crystal & case & functional & remark & stable charge across the gap of Si [e] \\
\hline
regular Si-Si bond with added 2 F near the interface of SiO2 on Si(001) (model 2) & 1.9 Å deep in Si, measured from interface 1 & HISS & one site in one model; shallow levels aren't counted & 0.00 \\